Computed values

Formula & Symmetry & lab value & Functional & Remark & Formation energy [eV atom⁻¹] \\
\hline
Ag$_2$CuMn & P4/mmm, No. 123 & - & DFT (PBE) & not the ground state & 0.20 \\
RuAl2 & I4/mmm & - & SevenNet-0 (machine-learned potential) & - & -0.74 \\
In$_3$ScO$_6$ & R3, No. 146 & - & DFT (PBEsol) & doubtful: it includes the strain energy of another functional's geometry & -2.13 \\
VSi & Fm$\bar{3}$m, No. 225 & - & DFT-LDA & - & -0.03 \\
zinc-blende SnC & - & - & PET-MAD-S 1.6 (machine-learned potential) & doubtful: it includes the strain energy of another functional's geometry & 0.73 \\
TaAl & Cmmm & TaAl (phase not stated): formation enthalpy -19.2 kcal/mol (298 K) & r2SCAN+rVV10 & doubtful: it includes the strain energy of another functional's geometry & -0.25 \\
orthorhombic PbCsBr$_3$ & - & - & DFT (PBE) & - & -1.41 \\
AlGaCr$_4$C$_2$ & P$\bar{6}$m2, No. 187 & - & MACE-MPA-0 (machine-learned potential) & - & -0.20 \\
B4 MgO & - & MgO (rock salt, Fm-3m): formation enthalpy -143.9 kcal/mol & r2SCAN meta-GGA & doubtful: it includes the strain energy of another functional's geometry & -2.92 \\
ordered Mg$_{0.5}$Zn$_{0.5}$O & P3m1, No. 156 & - & DFT (PBE) & - & -2.02 \\
Cu2FeO2F & P-3m1 & - & PBE+U & - & -1.05 \\
YLa & R$\bar{3}$m, No. 166 & - & DFT (PBE) & - & 0.01 \\